First-principles data

Formula	Space group	Case	Functional	Result
orthorhombic TiPdSi<sub>2</sub>	Pmc2<sub>1</sub>	-	PBEsol	a-axis lattice constant 3.728 Å; cell length b 4.756 Å; lattice constant c 6.524 Å
LuAuSn	F-43m	(110) surface, 9.4 Å film	r2SCAN	density of states within about 0.2 eV of the Fermi energy 0.377 states/eV per atom
MgCdCl4	-	neutral Mg vacancy in a sheet, 24-atom cell	vdW-DF2	valence band maximum below the vacuum level 8.22 eV
B2 cesium iodide(110)	-	t<sub>film</sub> = 16.5 Å	PET-OMAD-S (machine-learned potential)	surface formation energy 0.11 J/m^2
ScInSb<sub>4</sub>Se<sub>8</sub>Br<sub>2</sub>	-	2D form	rev-vdW-DF2	valence band maximum below the vacuum level 5.61 eV
tetragonal hafnium germanate (HfGeO<sub>4</sub>)	I4<sub>1</sub>/a	neutral Hf vacancy (VHf), calculated in a cell of 24 atoms	PBEsol	average outward displacement of the defect's nearest neighbors 0.205 Å; displacement d<sub>max</sub> of the most displaced host atom 0.494 Å
monoclinic InGaAlBSb<sub>4</sub>	Cm	-	PET-MAD-S 1.6 (machine-learned potential)	aggregate compressional wave velocity V<sub>P</sub> 4.228 km/s; transverse sound velocity v<sub>t</sub> of the polycrystalline aggregate 2.410 km/s; Debye temperature (elastic) 264.1 K
rhombohedral Ge<sub>4</sub>S<sub>7</sub>Se	R3m	neutral Ge vacancy (VGe) (next to 6 S), calculated in a cell of 24 atoms	PBEsol	average outward displacement of the defect's nearest neighbors 0.042 Å; displacement d<sub>max</sub> of the most displaced host atom 0.069 Å